{"compound": "CuScS2", "space_group": "I-42d, tetragonal", "system": "[001], [110] shear strain component = +3.38%", "method": "SevenNet-0 (machine-learned potential)", "strain energy [meV/atom]": 1.704, "stress in shear [GPa]": 0.750}
{"compound": "RbCrF6", "space_group": "R-3", "system": "-3.6% biaxial strain in the (0001) plane, other dimensions held", "method": "MACE-MPA-0 (machine-learned potential)", "remark": "doubtful", "strain energy [meV/atom]": 7.891, "average of the two in-plane principal stresses (tension taken as positive) [GPa]": -1.771}
{"compound": "Al2AsSb", "space_group": "P-4m2, tetragonal", "system": "uniaxially strained by -0.5% along [110]", "method": "r2SCAN", "strain energy [meV/atom]": 0.141, "applied uniaxial stress (σ > 0 for tension) [GPa]": -0.344}
{"compound": "Ba4Y3LuO10", "space_group": "Cm, monoclinic", "system": "-1% biaxial strain parallel to (010)", "method": "PBEsol", "strain energy [meV/atom]": 1.761, "average of the two in-plane principal stresses (tension taken as positive) [GPa]": -1.586}
{"compound": "TaP", "space_group": "I4_1md, tetragonal", "system": "uniaxially strained by -0.8% along [110]", "method": "revTPSS", "strain energy [meV/atom]": 1.374, "applied uniaxial stress (σ > 0 for tension) [GPa]": -3.477}
{"compound": "BeZn3S4", "space_group": "R3m, rhombohedral", "system": "uniaxially strained by +0.8% along [1-100]", "method": "r2SCAN", "strain energy [meV/atom]": 0.378, "applied uniaxial stress (σ > 0 for tension) [GPa]": 0.828}
{"compound": "In2Al3PAs4", "space_group": "I-4m2, tetragonal", "system": "[001], [100] shear strain component = +1.2%", "method": "LDA", "strain energy [meV/atom]": 0.505, "stress in shear [GPa]": 0.567}
{"compound": "Ga2AlNP2", "space_group": "I-4m2, tetragonal", "system": "+3% uniaxial deformation along [001], cell otherwise fixed", "method": "PBEsol+D3(BJ)", "strain energy [meV/atom]": 6.805, "applied uniaxial stress (σ > 0 for tension) [GPa]": 4.673}